DFT results

NiSi₄Ti in R3̄m | r²SCAN | formation enthalpy -0.3 eV per atom
AlNbPd in P6₃/mmc | optB86b-vdW | formation enthalpy -0.5 eV per atom
PtRuW₂ in I4/mmm | PBEsol | formation enthalpy -0.2 eV per atom
AgCu₆Pt in P4/mmm | AM05 | formation enthalpy 0.0 eV per atom
ordered Nb₂Ge₀.₅Si₀.₅N in P6̄m2 | HSE06 (remark: doubtful: it includes the strain energy of another functional's geometry) | formation enthalpy -0.8 eV per atom
ordered Rb₂NaAs₀.₅P₀.₅ in P6̄m2 | r2SCAN+D3(BJ) (remark: doubtful: it includes the strain energy of another functional's geometry) | formation enthalpy -0.4 eV per atom
BeCdZn2Te4 in P-4m2 | r²SCAN | formation enthalpy -0.5 eV per atom
CaMoN₂ in P6₃/mmc | PBEsol | formation enthalpy -1.1 eV per atom
AlAuS₂ in R3̄m | PET-OMAD-S (machine-learned potential) | formation enthalpy -0.7 eV per atom
KTlAu4Nb2S8 in Pm | PET-MAD-S 1.6 (machine-learned potential) | formation enthalpy -0.7 eV per atom
AuCuGaLa in R3m | PBEsol | formation enthalpy -0.5 eV per atom
Ti2Se in P63/mmc | RPA@r2SCAN | formation enthalpy -0.8 eV per atom